DFT results

Formula; Space group; Case; Theory; Mean atomic volume [Å³/atom]
Bi2In2Sb2S9; C2/m; -; r²SCAN+D3(BJ); 24
Nb2MoAl12; Cm; -1% uniaxial strain along [010]; r²SCAN; 16